At the DFT-HSE06 level, Cd$_{2}$CaAs$_{2}$ [P$\bar{3}$m1] shows a computed lowest direct bandgap of 0.96 eV and a computed fundamental gap including spin–orbit effects of 0.87 eV.